DFT results

crystal & theory & remark & result \\
\hline
hexagonal MoS$_{2}$(0001) covered by cubic Mo(110) & r2SCAN+rVV10 & this method failed a lab check: work of separation & W$_{sep}$ 1.67 J/m2 \\
Sr-ended orthorhombic perovskite-structured SrHfO$_{3}$(010)–Cr(110) interface & r2SCAN+rVV10 & - & interface spacing 2.40 angstrom \\
rock salt-structured LiF(001)–Pt(111) interface & r2SCAN+rVV10 & this method failed a lab check: a work of adhesion's change between two substrates & W$_{sep}$ 0.46 J/m2; effective work of adhesion min(W$_{sep}$, 2γ_metal) 0.46 J/m2; wetting angle θ 141 degrees \\
hexagonal YCuO$_{2}$(10-10) covered by tetragonal Pr$_{2}$O$_{2}$Te(101) & r2SCAN+rVV10 & - & W$_{sep}$ 0.96 J/m2; shortest nearest-neighbor distance across the interface 2.22 angstrom; interface dipole potential -1.91 eV \\